DFT results

Within N12, a neutral Na vacancy in FrNa2SbS4 [I-42m] (32-atom cell, from the pure elements) (remark: doubtful: it includes the strain energy of another functional's geometry) is found to have a defect formation energy of 3.24 eV.

Within vdW-DF3-opt1, V4AuAlB2 [Amm2, orthorhombic] is found to have an electronic density of states near the Fermi level (within about 0.4 eV) of 0.591 states/eV per atom.